First-principles data

| Compound | System | Method | Remark | Segregation energy from an interstitial site in bulk Cu (negative if bound) (most stable site) [eV] |
|---|---|---|---|---|
| O at the Σ7 (111) twist grain boundary in fcc Cu | one solute atom per 1.16 nm² | PBEsol | the same calculation in r2SCAN missed its lab check | -0.81 |